First-principles data

| Compound | Symmetry | System | Theory | Remark | Energy of the lowest-lying plasmon mode for the most conducting or the mean polarization [eV] |
|---|---|---|---|---|---|
| perovskite Ti$_3$AlN | - | - | r2SCAN, for the best-conducting or the mean polarisation | above a zero of ε1 at 0.96 eV that is too damped to count | 14.38 |
| trigonal Co$_2$Ga$_3$ | #164 | - | r2SCAN, for the best-conducting or the mean polarisation | above a zero of ε1 at 1.91 eV that is too damped to count | 16.09 |
| hexagonal TaNb$_3$S$_8$ | #187 | - | r2SCAN, for the best-conducting or the mean polarisation | above a zero of ε1 at 1.00 eV that is too damped to count | 21.67 |
| cubic LiCuGa$_2$ | #225 | - | r2SCAN+rVV10, for the best-conducting or the mean polarisation | above a zero of ε1 at 1.42 eV that is too damped to count | 13.91 |
| Ba2GaBi2P2 | Cccm | - | r2SCAN, for the best-conducting or the mean polarisation | - | 2.25 |
| trigonal Fe$_3$Al$_4$Ti$_9$N$_{16}$ | #156 | wavelength: 555, thickness: 200 | r2SCAN, for the best-conducting or the mean polarisation | above a zero of ε1 at 2.07 eV that is too damped to count | 17.01 |
| rhombohedral CaNd$_3$Sc$_4$Te$_8$ | #166 | - | r2SCAN, for the best-conducting or the mean polarisation | above a zero of ε1 at 1.96 eV that is too damped to count | 15.71 |
| tetragonal BaCuSbH | #129 | - | r2SCAN+rVV10, for the best-conducting or the mean polarisation | - | 1.35 |